{"formula": "copper monochloride (CuCl)", "sg": "F-43m", "case": "on the lattice of CuBr", "xc": "DFT (LDA)", "electron effective mass [mₑ]": 0.23, "experimental value": "unstrained CuCl (cubic (Td), F-43m): electron mass = 0.4 m_e (single crystal)"}
{"formula": "AlGaN3Y", "sg": "P21", "case": "+2.4% uniaxial strain along [010], other dimensions held", "xc": "DFT-PBE", "electron effective mass [mₑ]": 0.98}
{"formula": "selenium disulphide (SeS2)", "sg": "C2", "xc": "r2SCAN+D3(BJ)", "remark": "doubtful", "electron effective mass [mₑ]": 1.53}
{"formula": "PbAu2O4", "sg": "I41/a", "xc": "DFT-r2SCAN", "electron effective mass [mₑ]": 1.09}
{"formula": "Cl2Li5PS4", "sg": "Amm2", "case": "+0.5% biaxial strain in the (001) plane", "xc": "DFT-PBE", "electron effective mass [mₑ]": 1.28}
{"formula": "BaSrZr2O6", "sg": "P4/mmm", "xc": "DFT-PBE", "electron effective mass [mₑ]": 0.51}
{"formula": "Li5AsO", "sg": "F-43m", "xc": "DFT-PBEsol", "electron effective mass [mₑ]": 0.09}
{"formula": "OsO4", "sg": "C2/c", "xc": "r2SCAN+rVV10", "electron effective mass [mₑ]": 2.20}
{"formula": "Mo3O12W", "sg": "Pm", "xc": "vdW-DF-cx", "electron effective mass [mₑ]": 0.93}
{"formula": "Mg4Se3Te", "sg": "R3m", "case": "-3% biaxial strain in the (0001) plane, other dimensions held", "xc": "DFT-r2SCAN", "electron effective mass [mₑ]": 0.22}
{"formula": "Hf2O8SnTi", "sg": "Immm", "case": "+0.75% uniaxial strain along [010]", "xc": "DFT-PBEsol", "electron effective mass [mₑ]": 0.73}
{"formula": "Mo2SSe2Te", "sg": "P3m1", "xc": "WC", "electron effective mass [mₑ]": 0.69}
{"formula": "GeSi2", "sg": "Imma", "xc": "DFT-PBE", "remark": "doubtful", "electron effective mass [mₑ]": 0.34}
{"formula": "CaO9Sr2Zr3", "sg": "P4/mmm", "case": "at 4.5 GPa", "xc": "DFT-PBEsol", "electron effective mass [mₑ]": 0.48}
{"formula": "Ga3AlO6", "sg": "Cm", "xc": "DFT-PBEsol", "electron effective mass [mₑ]": 0.27}
{"formula": "GeO8SiSn2", "sg": "I-4", "case": "+1.5% biaxial strain in the (100) plane", "xc": "DFT-PBEsol", "electron effective mass [mₑ]": 0.20}
{"formula": "AlSe", "case": "sheet, on the lattice of GaSe", "xc": "DFT-r2SCAN", "electron effective mass [mₑ]": 0.49}
{"formula": "lanthanum orthotantalate (LaTaO4)", "sg": "Cmc21", "xc": "DFT-PBE", "electron effective mass [mₑ]": 1.22}
{"formula": "ClO4Tl", "sg": "F-43m", "xc": "DFT-r2SCAN", "electron effective mass [mₑ]": 0.80}
{"formula": "B3PSb2", "sg": "P3m1", "xc": "DFT (LDA)", "electron effective mass [mₑ]": 0.34}
{"formula": "Li2NbPS6", "sg": "R3", "xc": "DFT-PBEsol", "electron effective mass [mₑ]": 1.33}
{"formula": "GaSc3N4", "sg": "P-43m", "xc": "revTPSS", "electron effective mass [mₑ]": 0.34}
{"formula": "corundum-type chromium sesquioxide", "case": "-1% biaxial strain in the (10-10) plane", "xc": "DFT-r2SCAN", "remark": "doubtful", "electron effective mass [mₑ]": 2.44}
{"formula": "MoS8W3", "sg": "Imm2", "case": "-3% biaxial strain in the (010) plane", "xc": "DFT (LDA)", "remark": "doubtful", "electron effective mass [mₑ]": 0.41}